First-principles data

With DFT (r2SCAN), we obtain for a Zn atom (bonded to 4 O; 3.15 Å from the defect) at an O vacancy (charge +2; the missing O was bonded to 2 In and 2 Zn; nearest metals Zn at 2.3 Å, In at 2.4 Å, Zn at 2.5 Å, In at 2.6 Å and Zn at 3.0 Å) in amorphous In-Ga-Zn-O (In:Ga:Zn = 5:1:6) (remark: not checked against measurements; a learned potential made the glass; without the cell's charged background, about 0.2 eV higher per unit of positive charge; with the core hole its sign may differ) an initial-state Zn 1s binding-energy shift (relative to its element's mean in the defect-free film) of 0.10 eV and an initial-state Zn 1s binding-energy shift (relative to the same atom without the defect) of 0.04 eV.
With rev-vdW-DF2 on r²SCAN+rVV10 geometries, we obtain for one W atom on free-standing monolayer 1H-WSe2 with O in place of one Se of the upper face (remark: the same calculation in r2SCAN+rVV10 missed its lab check; the top is a crossing of two electronic states) an energy relative to the free atom (at the transition state for passing through) of -1.22 eV and an energy relative to an adatom on the pristine sheet (at the transition state for passing through) of 0.10 eV.
With PBEsol + Landauer transport, we obtain for the Σ3 (112) symmetric tilt grain boundary about the [1-10] axis in CsCl-type RuAl, with Ni substituting for Al (4.59 solute atoms per nm²) (remark: the same calculation in r2SCAN missed its lab check on pure metals' clean boundaries; a lower, rearranged form isn't counted; the solute changed the boundary's structure; may not be converged) a specific resistance added to the clean boundary's of 0.565 fΩ m², a specific resistance of 1.19 fΩ m², a mean electron reflection probability of 61.9 % and a Landauer conductance per area of 0.5215 ×10¹⁵ S/m².
Calculations on the reaction MoCl5 → MoCl4* + Cl* at a full inhibitor layer of butanethiol (bound by BuSH → C4H9S* + H*; 0.8 per nm²) on clean amorphous HfO2 (1.19 nm² cell, gas at 10 Pa) with transition-state theory on optB88-vdW//r²SCAN+rVV10 (remark: not checked against measurements; from a constrained structure, not a true saddle; its electronic state is in doubt; one patch of a glass that a learned potential made; the product can fall back, so it assumes a further step that takes 1 s; with estimated vibrations) yield a log10 of the net rate per site in s⁻¹, ignoring competing reactions (250 °C) of 2.6, a log10 of the net rate per site in s⁻¹, ignoring competing reactions (400 °C) of 2.0 and a log10 of the net rate per site in s⁻¹, ignoring competing reactions (550 °C) of 1.6.
Calculations on an O atom (bonded to 3 Ga; 3.19 Å from the defect) at an O vacancy (charge 0; the missing O was bonded to 2 In and 1 Zn; nearest metals Zn at 1.7 Å, In at 1.8 Å, In at 2.2 Å, Zn at 2.7 Å and Zn at 3.1 Å) in InGaZnO4 (amorphous) with DFT (r2SCAN) (remark: such values missed their lab check; a learned potential made the glass) yield a quadrupole coupling C_Q of ¹⁷O of 3.81 MHz and a field-gradient asymmetry η of 0.16.
Calculations on NH3(ads) → NH2(ads) + H(ads) on acetylacetonate-covered Rh(111) (1.9 ligands/nm²) (1.57 nm² cell, acac: acetylacetonate) with rev-vdW-DF2 (remark: not checked against measurements) yield a reaction energy (each species adsorbed separately) of 0.32 eV.
With PBE0-D3(BJ)//ωB97X-D3(BJ), we obtain for the gas-phase reaction e + As(OH) → OH⁺ + As + 2e (remark: not checked against measurements) a thermochemical threshold energy at 0 K of 16.15 eV.
Calculations on the ligand transfer F* + Si(CH3)4 → CH3* + SiF(CH3)3, which hands CH3 to a top Si atom (originally bonded to 3 O and 1 F) on α-cristobalite SiO2(101) with 4.9 × 10¹⁴ F atoms per cm² (1.63 nm² cell) with r²SCAN+rVV10 yield a length of the new C-Si bond in the product of 1.83 Å.
With RPBE//rev-vdW-DF2, we obtain for PF2 adsorbed on Ru/Si-terminated CsCl-type RuSi(110) (remark: the same calculation in rev-vdW-DF2 missed its lab check) a formation energy (against HF(g), PH3(g) and H2(g)) of -1.33 eV.
With r²SCAN+rVV10, we obtain for the reaction In(CH3)2* → InCH3* + CH3* (decomposition of an adsorbed fragment; the group's CH3 moves to a surface Ge atom that is bonded to its site, and its In atom bonds to a surface Ge atom that is two bonds from its site) at neighbouring atoms of two dimers in one row (Ge-In(CH3)2 and Ge-CH3) on Ge(001)-(2×1), bare except at the reaction site (2.56 nm² cell) (remark: this method missed its lab check on barriers; a lower path may exist; the surface rearranged as it relaxed) an activation barrier of 0.70 eV and a reverse barrier of 1.64 eV.
Calculations on the aqueous cleavage of the Si-O bond of Si(OSiH3)2(OCH3)-OSiH3 (a cluster model of SiO2) by HF (3 further explicit waters, etchant at 1 mol/L, associative path) with ωB97M-V/C-PCM//B3LYP-D4 (remark: this method missed its lab check) yield a Gibbs energy barrier at 25 °C (largest rise from the reactants or any minimum reached first) of 72.2 kJ/mol and a log10 of the Eyring rate per bond in s⁻¹ (25 °C, 1 mol/L of etchant) of 0.1.
Calculations on a lattice Si atom given an initial recoil energy in cubic ordered Si0.5Ge0.5 in #216 (bonded to 4 Ge, 144-atom cell at 0 K, kicked about 3° off [111], 3° from pointing at a bonded neighbour, on a line that passes 0.1 Å from the Ge atom 2.4 Å ahead, one trajectory after a recoil of 15.7 eV) with r²SCAN molecular dynamics yield a kinetic energy of the struck atom (at 3.27 fs) of 14.67 eV, a kinetic energy of the struck atom (at 5.55 fs) of 12.17 eV, a kinetic energy of the struck atom (at 8.13 fs) of 7.16 eV, a kinetic energy of the struck atom (at 11.54 fs) of 0.79 eV, a kinetic energy of the struck atom (at 17.3 fs) of 2.65 eV and a kinetic energy of the struck atom (at 25.75 fs) of 5.04 eV.
With transition-state theory on rev-vdW-DF2//r²SCAN+rVV10 (no better than guessing on published processes), we obtain for the initial uptake of MoCl5 after the inhibitor acetylacetone (enol) (100 Pa; a full layer wherever it stays) on bare Pt(111) as against amorphous SiO2 with 4.1 × 10¹⁴ OH/cm² (precursor at 10 Pa) (remark: this method missed its lab check on sticking probabilities; first steps on ideal surfaces, not a film's selectivity; one patch of a glass that a learned potential made; the slab has a lower form; this approach missed its lab check on selectivity; uptake on SiO2 may be too low) a log10 of the uptake rate on Pt(111) over that on SiO2 (250 °C) of -5.1, a log10 of the uptake rate on Pt(111) over that on SiO2 (400 °C) of -4.1 and a log10 of the uptake rate on Pt(111) over that on SiO2 (550 °C) of -3.5.
With r²SCAN+rVV10 on rev-vdW-DF2 geometries, we obtain for an ordered monolayer of the amine C18H39N (R-NH2 → RNH2*, R = octadecyl) on clean copper (111) surface (5.21 molecules per nm², 2 per cell) (remark: not checked against measurements) a reaction energy per molecule (from the uncoated surface and the gas, negative if favourable) of -2.10 eV and a work function of the uncoated surface of 4.95 eV.
Calculations on the Σ13 (431)[-111] symmetric tilt grain boundary in L12 Al3Sc with r²SCAN + Landauer transport (remark: this method missed its lab check on pure metals' clean boundaries) yield a specific resistance of 1.79 fΩ m², a mean electron reflection probability of 50.4 % and a Landauer conductance per area of 0.2819 ×10¹⁵ S/m².
With ωB97M-V/SMD//B3LYP-D4, we obtain for the aqueous cleavage of the Si-O bond of SiH(OSiH3)2-OSiH3 (a cluster model of hydrogen silsesquioxane) by acid hydrolysis with H3O⁺ (3 further explicit waters, etchant at 1 mol/L, associative path) (remark: this method missed its lab check; probably too high, as the hydronium must stay beside the bond) a Gibbs energy barrier at 25 °C (largest rise from the reactants or any minimum reached first) of 89.9 kJ/mol, a log10 of the Eyring rate per bond in s⁻¹ (25 °C, 1 mol/L of etchant) of -3.0 and a log10 of the second-order Eyring rate constant per bond in L mol⁻¹ s⁻¹ (25 °C, dilute limit) of -3.0.
With transition-state theory on r²SCAN+rVV10, we obtain for the reaction Si-CH3 + HF → Si-F + CH4 of one molecule with one Si-CH3 bond in non-crystalline SiCN hydrogenated to 39 at.% H (cell formula Si36N22C28H54) (at one 1.86 Å bond picked as typical, with the attacked Si bonded to 3 N and 1 C, and the leaving C to 3 H and 1 Si at angles of 109°, 112° and 113° to the bond) (remark: not checked against measurements; the glass is a bond-switching model; no tunnelling or back reaction) a log10 of the prefactor in s⁻¹ (including the zero-point term, 25 °C) of 14.1, a log10 of the rate constant in s⁻¹ (once the molecule is beside the bond, 400 °C) of -0.5, a log10 of the rate per bond in s⁻¹ (in equilibrium with the gas at 1 bar, 400 °C) of -4.2, a log10 of the prefactor in s⁻¹ (including the zero-point term, 400 °C) of 13.4, a log10 of the rate constant in s⁻¹ (once the molecule is beside the bond, 900 °C) of 5.2 and a log10 of the rate per bond in s⁻¹ (in equilibrium with the gas at 1 bar, 900 °C) of 0.1.
Calculations on gaseous Ga(SiH3)⁺ (doublet, cation of: (silyl)gallium) with ωB97X-D3(BJ) yield a zero-point energy of 0.642 eV, a lowest harmonic wavenumber of 196 cm-1 and a highest harmonic wavenumber of 2311 cm-1.
With HISS, we obtain for an O vacancy near the interfaces of Hf0.5Zr0.5O2 over SiO2 on Si(001) (1.7 Å into the amorphous SiO2 from interface 3, the second interface of SiO2 with Hf0.5Zr0.5O2, at a site bonded to 2 Si, Fermi level at the VBM of Si, against O2 molecules) (remark: one site in one model; not checked against measurements) a formation energy (charge +1) of 6.87 eV and a formation energy (charge 0) of 6.21 eV.
Calculations on β-Si3N4(0001) with 6.0 Cl and 6.0 NH per nm² and adsorbed SiH4 (coverage 0.67 per nm², intact) with rev-vdW-DF2//r²SCAN+rVV10 (remark: not checked against measurements) yield an adsorption energy (negative if bound) of -0.14 eV.
Calculations on CH3N(C)CH2CNCH adsorbed on Ni(111) with r²SCAN+rVV10//rev-vdW-DF2 (remark: the same calculation in rev-vdW-DF2 missed its lab check) yield a formation energy (against CH4(g), NH3(g) and H2(g)) of 7.35 eV.
With DFT-PBEsol, we obtain for TiO2 in the rutile structure with Hf occupying 1 of the Ti sites in 8 formula units ((001) film at -2% biaxial strain, space group C2/m) (remark: not checked against measurements) a lowest zone-center optical phonon (24-atom cell, no LO-TO splitting) of 45 cm-1 and a highest zone-center optical phonon (24-atom cell, no LO-TO splitting) of 843 cm-1.
With hybrid DFT (HSE06), we obtain for N on C's site next to a vacancy of Si in 3C-SiC in F-43m (3C polytype, charge 0, spin 3/2, about C3v symmetry, nucleus: N with 3 Si at 1.78 Å, part of the defect, 3.45 Å from the atom with the most spin) (remark: a state with opposed spins is lower; not HSE06's ground state) a principal ¹⁴N hyperfine value (smallest in size) of 2.38 MHz, a principal ¹⁴N hyperfine value (middle in size) of 2.38 MHz, a principal ¹⁴N hyperfine value (largest in size) of 5.16 MHz and a core-polarization part of the isotropic ¹⁴N hyperfine coupling of -0.92 MHz.
Calculations on the reaction SiH2Cl2* → SiH2Cl* + Cl* on Si-terminated TiSi(210) (axes b < c < a) with harmonic transition-state theory on rev-vdW-DF2 (remark: this method missed its lab check on barriers; it probably has a faster way to split) yield a log10 of the forward rate constant in s⁻¹ (200 °C) of 11.3, a log10 of the forward rate constant in s⁻¹ (300 °C) of 11.5, a log10 of the forward rate constant in s⁻¹ (400 °C) of 11.7, a log10 of the backward rate constant in s⁻¹ (300 °C, per site at unit coverages) of 8.2 and a log10 of the reaction probability per collision from the gas (300 °C) of 0.0.